Calculated properties

O interstitial near SiO2 on polar-face 4H-SiC, 0.6 Å into the amorphous SiO2 from interface 2, the C face, (000-1), of 4H-SiC against SiO2, bonded to 2 Si at charge 0, bonded to 2 Si at charge -2 by TASK (remark: one site in one model; a metastable level in HSE06; includes a wider rearrangement of the stack; its rebonding leaves an atom further out short of a bond; the defect moves or rebonds away from this site; not converged with the cell's size; the same calculation in HSE06 missed its lab check) -> defect level (-1/-2) above E_V of 4H-SiC 2.18 eV
β-gallium(III) oxide (No. 12), Be substituting for Ga (Be_Ga), Ga site with 4 O ligands, mean bond length 1.84 Å, net spin moment 1 μB when the charge is 0 and 0 μB when it is -1 by HSE (remark: the carrier changes its orbital on the way; such barriers missed their lab check, and real ones can be far lower) -> E_b,n (classical, CC diagram, q = 0 before capture) 0.35 eV, Marcus barrier for electron capture in charge state 0 0.49 eV
reaction HfCp2(NH)Cl* + H* → HfCp2(NH)* + HCl* on Hf/N-terminated HfN(100) by rev-vdW-DF2 (remark: this method missed its lab check; the barrier may be far too high, as the path may not begin at the reactant's lowest pose; the path's real top is probably higher; probably too high; only an estimate, as no saddle converged; a reactant or product has no intact minimum) -> activation barrier with respect to the separately adsorbed reactants 3.54 eV
α-cristobalite SiO2(101) with 4.9 single silanols per nm², reaction O-V(NMe2)3* → O-VH(NMe2)2* + MeN=CH2 (β-hydride elimination; following O-H* + V(NMe2)4 → O-V(NMe2)3* + HNMe2; the grafted V is bonded to one O of the surface), 1.63 nm² cell by rev-vdW-DF2//r2SCAN+rVV10 (remark: not checked against measurements; the initial surface has a lower form; the reference surface isn't in its lowest form) -> energy of reaction to the separated products 2.05 eV, ΔE_rxn (separated products, best site found) 1.93 eV, reaction energy with products still adsorbed 1.24 eV
bare (110) face of GaP, reaction In(CH3)3(g) → In(CH3)2* + CH3* (dissociative adsorption; In(CH3)2 goes to the P atom and CH3 to the Ga atom) at two bonded surface atoms (bare Ga and bare P), 1.25 nm² surface cell by RPBE//r2SCAN+rVV10 (remark: not checked against measurements) -> reaction energy relative to the separated reactants -0.59 eV
TiSi2 (Fddd), K on Si's site by RPBE on r2SCAN geometries (remark: not checked against measurements) -> dissolution energy of K with elemental bulk K and Si as reference states 5.70 eV
ScAl (No. 221), He bound to the Sc vacancy, He coordinated by 8 Al and 6 Sc by r2SCAN+rVV10 on rescaled r2SCAN geometries (remark: not checked against measurements) -> interstitial He–vacancy binding energy without zero-point correction (positive = attractive) 1.76 eV, trapping energy of interstitial helium at the vacancy (positive if trapping is favourable, including r2SCAN zero-point energy) 1.78 eV
HfO2(-111) (monoclinic, fluorinated, F coverage 18.3 nm⁻²), surface Hf atom (bonded to 3 O and 4 F, and to O of the adsorbate; 2.1 Å below the adsorbate-free surface's top heavy atom) beside intact adsorbed CoCp(CO)2, θ = 0.76 nm⁻² by r2SCAN ΔSCF on r2SCAN+rVV10 geometries (remark: its lab check passed, but had no case like this; the surface is metastable, as it has a lower form; a bond of the surface opens; less sure for a transition metal in a compound) -> initial-state term of ΔE_B(Hf 4f7/2) relative to the substrate line 0.74 eV
the gas-phase ligand exchange HfH2F2 + BH3 → HfH3F + BH2F by ωB97X-D3(BJ) -> reaction entropy ΔS_r (298 K, 1 bar) 8.1 J/(mol K), ΔZPE of reaction -0.4 kJ/mol
amorphous In-Zn oxide (In:Zn = 1:2), O atom (neighbours In at 2.11 Å (which has 5 O), In at 2.14 Å (6 O), In at 2.14 Å (6 O), In at 2.27 Å (5 O)), defect-free, quenched sample 2, 1 eV broadening, energy scale calibrated to ZnO's measured peak by r2SCAN with a full core hole (remark: not checked against measurements; a learned potential made the glass) -> O K-edge absorption cross section at the 1st of 2 peaks 1.18 Mb, O K-edge absorption cross section at the 2nd of 2 peaks 0.74 Mb
Ga:ZrO2 in the antipolar Pbca phase, 12.5 cation% Ga, with compensating V_O on 3.12% of O sites, on a (001) polar-phase template at 0% epitaxial strain, in its own energetically favored orientation, one Zr28Ga4O62 quasirandom configuration by HSE06 on r2SCAN+rVV10 geometries (remark: not checked against measurements; the polar phase is strongly distorted) -> highest occupied electronic level measured from that of the polar Pca2_1 film, with energies lined up at the anions 0.00 eV, CBM position referenced to the CBM of the polar Pca21 film, using anion alignment -0.15 eV
Hf0.5Zr0.5O2 in the tetragonal P42/nmc structure with Eu replacing 18.8% of the cations, charge-balanced by vacancies on 4.69% of the O sites, fully relaxed, single Hf13Zr13Eu6O61 SQS by r2SCAN+rVV10 (remark: this method missed its lab check; the polar phase is strongly distorted; a more distorted form of the stress-free polar phase is lower; the tetragonal cell is distorted, and is tetragonal only on average; nearer to cubic than to tetragonal) -> energy difference from the polar Pca2_1 phase, E − E(Pca2_1) -86.9 meV per formula unit